BiPN2F2, sheet by HSE06+D3(BJ) → computed smallest direct gap 3.713 eV
KS (dipotassium disulfide) (space group P-62m) by HSE06@PBE → computed smallest direct gap 2.869 eV
ordered Hg₀.₂₅Zn₀.₇₅S (space group P-4m2), biaxial ε_∥ = -2.4%, (001) plane by HSE06@PBE → computed smallest direct gap 2.244 eV
PbB₂GeO₆ (space group R-3), biaxial ε_∥ = -1.5%, (0001) plane by mBJ → computed smallest direct gap 5.814 eV
ScIn₂AlO₆ (space group R3), using the ScGa₂AlO₆ cell parameters by TPSS → computed smallest direct gap 3.716 eV
ordered AlAs₀.₅Sb₀.₅ (space group R3m), biaxial ε_∥ = -1.6%, (0001) plane by HSE06@PBE → computed smallest direct gap 1.046 eV
zinc-blende aluminium arsenide, at 3 GPa by WC → computed smallest direct gap 2.151 eV; vs observed: AlAs (F-43m) at ambient pressure: smallest direct gap = 3.13 eV (Gamma-Gamma)
ZnSiN₂ (zinc silicon nitride) (space group R3m) by PBEsol → computed smallest direct gap 0.615 eV